Y2Au15In2 [R-3m] by r²SCAN -> Y 4d orbital occupancy per atom 1.9, yttrium 4d band centre (filled states only, Fermi level at zero) -3.09 eV, Au 5d orbital occupancy per atom 9.7, gold 5d band centre (filled states only, Fermi level at zero) -4.56 eV, In 5s orbital occupancy per atom 1.4, indium 5s band centre (filled states only, Fermi level at zero) -5.44 eV
Ag2 K2 Np1 Te4 [C2/m, no. 12] by r2SCAN+rVV10 -> net magnetic moment μ 0.00 μ_B/atom
TlRhPaS3 [Cmcm] by r²SCAN -> real permittivity ε′ at 633 nm 5.9, imaginary part of the dielectric constant at a wavelength of 633 nm 7.7
Br12 Mo1 Tl6 [P-1, no. 2] by r2SCAN+rVV10 -> average QTAIM atomic volume of Tl 28.6 Å^3, average QTAIM atomic volume of Mo 13.9 Å^3, average QTAIM atomic volume of Br 35.0 Å^3